DFT results

| formula | space group | method | remark | formation energy from the elements [eV/atom] |
|---|---|---|---|---|
| C1 Ge3 Si3 Sn1 | Pmm2, No. 25 | PBEsol | - | 0.19 |
| Ge1 Pb1 Sn1 | P3m1, No. 156 | PET-OMat-S (machine-learned potential) | - | 0.20 |
| NbRh2Cu | P4/mmm | vdW-DF3-opt1 | - | -0.40 |
| ordered CuIn0.5Ga0.5TeSe | Fmm2, No. 42 | HSE06 | - | -0.50 |
| Ga2 Mn4 Ta1 V1 | I4/mmm, No. 139 | r2SCAN | doubtful | -0.21 |
| Al4 C1 O3 S1 | Cmc2_1, No. 36 | PBEsol | - | -1.95 |
| CsCdP | P63/mmc | r2SCAN | - | -0.46 |
| Ge3 S1 Se1 Sn3 Te4 | Cm, No. 8 | optPBE-vdW | - | -0.26 |